Calculated properties

Within r²SCAN+rVV10, AlInP₂(100) [zincblende (110)] with a CuInS₂(110) overlayer is found to have a work of separation per unit interface area of 1.73 J m-2, a closest atomic contact across the interface of 2.27 Å and an interface dipole energy of -0.12 eV.

YSF(10-10) with a SrTiO₃(110) overlayer was studied in r²SCAN+rVV10, where its work of separation per unit area equals 1.21 J m-2, its minimum distance across the interface d_min equals 1.94 Å and its interface dipole potential equals -1.34 eV.

I-42d CuBSe2(101) on F-43m BeSe(110) was studied in r²SCAN+rVV10, where its work of separation per unit area equals 0.38 J m-2, its minimum distance across the interface d_min equals 2.29 Å and its interface dipole potential equals 0.19 eV.

ZnSiAs₂(110) with an AlP(110) overlayer, coincidence cell 2 was studied in r²SCAN+rVV10, where its work of separation per unit interface area equals 1.10 J m-2, its closest atomic contact across the interface equals 2.30 Å and its interface dipole energy equals -0.01 eV.

Within r²SCAN+rVV10, Cr(110) on C-ended W2C(110) (ζ-Fe2N structure) is found to have an interface separation energy of 3.73 J m-2, a W_adh (upper limit 2 × metal surface energy) of 3.73 J m-2 and an interlayer distance at the interface of 1.50 Å.

AlAs(110) with a MoO₃(100) overlayer was studied in r²SCAN+rVV10, where its work of separation per unit area equals 0.79 J m-2, its minimum distance across the interface d_min equals 1.79 Å and its interface dipole potential equals 0.98 eV.

Within r²SCAN+rVV10, SrGd₂O₄(001) with a ZrTe₃(001) overlayer (remark: this method failed a lab check: work of separation) is found to have a work of separation per unit area of 0.52 J m-2.

Within r²SCAN+rVV10, CaGa₂As₂(10-14) with a CuSe₂(010) overlayer (remark: this method failed a lab check: work of separation) is found to have a work of separation per unit area of 0.74 J m-2.

Within r²SCAN+rVV10, SrSb₂O₆(11-20) with a HfS₂(0001) overlayer is found to have a work of separation per unit area of 0.28 J m-2, a minimum distance across the interface d_min of 2.90 Å and an interface dipole potential of -0.12 eV.

ZnGa₂O₄(110) with a BaBiO₃(10-1) overlayer was studied in r²SCAN+rVV10, where its work of separation per unit area equals 1.82 J m-2, its minimum distance across the interface d_min equals 1.85 Å and its interface dipole potential equals -1.05 eV.

Tl₂O(0001) with a TiB(001) overlayer was studied in r²SCAN+rVV10 (remark: this method failed a lab check: work of separation), where its work of separation per unit area equals 1.25 J m-2.

Ba₃P₂O₈(0001) with a SrMnO₃(111) overlayer was studied in r²SCAN+rVV10, where its work of separation per unit area equals 1.09 J m-2, its minimum distance across the interface d_min equals 2.64 Å and its interface dipole potential equals 0.38 eV.